First-principles data

r²SCAN+rVV10 run on substrate-free film of 6 cation layers cut parallel to (10-10) from a wurtzite-type AlN crystal (P63mc), bare surfaces (remark: not checked against measurements; the k-mesh can miss a band edge) finished: ionization energy averaged over both surfaces = 5.84 eV, EA (average of both surfaces) = 2.64 eV, calculated E_gap (counting any surface states) = 3.2 eV